DFT results

## Mg2AlCr2F15 (space group P1)
r²SCAN+U results
relative mass loss Δm/m$_{0}$ for the first F$_{2}$ release step: 8.2 %